| Formula | Case | Functional | Remark | Core-level Te 3d5/2 binding-energy shift (relative to Te bonded to 2 C in gaseous TeEt2) [eV] | Initial-state part of the Te 3d5/2 shift (relative to Te bonded to 2 C in gaseous TeEt2) [eV] | Final-state (screening) part of the Te 3d5/2 shift (relative to Te bonded to 2 C in gaseous TeEt2) [eV] |
|---|---|---|---|---|---|---|
| gaseous diisopropyltellurium (Te(iPr)2) | Te atom (bonded to 2 C), isolated molecule | r2SCAN ΔSCF on r2SCAN+rVV10 geometries | its lab check passed, but lacked some of these elements | -0.33 | -0.13 | -0.20 |